Simulation summary

Crystal & Symmetry & System & Theory & Remark & Result \\
\hline
monoclinic hafnium(IV) oxide & P21/c, No. 14 & Hf vacancy, M_tot = 0 μ_B at q = -2, M_tot = 1 μ_B at q = -3, metastable state at q = -2 & r2SCAN + one-dimensional multiphonon theory with HSE06 coupling & one charge is never the lowest (negative U); one vibration describes it poorly; the host also self-traps holes; from an extrapolated curve; other routes probably dominate; such values missed their lab check badly, and real capture can be far faster & direct multiphonon capture cross-section at 300 K (hole capture at charge -3) 1e-20 cm² \\
4H-carborundum & - & Si on the C site, quasi-cubic C site, spin moment 1 μB in charge state +1 and 0 μB in charge state 0 & DD-r2SCAN + one-dimensional multiphonon theory with HSE06 coupling & from an extrapolated curve; near or past the s-wave limit, so it only shows fast capture; such values missed their lab check badly, and real capture can be far faster & direct multiphonon capture cross-section at 300 K (hole capture at charge 0) 3.2e-14 cm² \\